Simulation summary

formula & symmetry & case & theory & result \\
\hline
MgSbO2F & P21/m, No. 11 & +2% uniaxial deformation along [001], cell otherwise fixed & rVV10 & lowest optical phonon at the zone centre (negative if imaginary) 84.19 cm⁻¹ \\
Hf-Nb-Ru-Cu compound HfNbRuCu & Pmmm, No. 47 & - & MACE-MPA-0 (machine-learned potential) & volume 16 Å³ per atom \\